Task: estimate the PBEsol result for Sc2S3 (C2/m).
Answer: minimum atomic pair distance r_min 2.538 angstrom

Q: What does PBE give for M'-YTaO4 (P2/c)?
A: The minimum atomic pair distance r_min is 1.888 angstrom.